| Compound | System | Functional | Ti-Br distance at the transition state (a bond that the reaction forms) [Å] | O-H distance at the transition state (a bond that the reaction forms) [Å] | Bromine–hydrogen separation in the transition state for the bond that breaks [angstrom] | O-Ti distance at the transition state (a bond that the reaction breaks, shorter of two) [Å] | O-Ti distance at the transition state (a bond that the reaction breaks, longer of two) [Å] | TS imag. freq. (lower limit) [cm-1] |
|---|---|---|---|---|---|---|---|---|
| pristine (101) facet of anatase TiO2 | etch step *Ti + *OH + HBr(g) → *Ti-Br + H2O(g) (HBr turning OH into H2O; once the site has reacted with 1 HBr), simulation box with 1.16 nm² in-plane area | r2SCAN+rVV10 | 2.81 | 1.43 | 1.56 | 2.08 | 2.16 | 472 |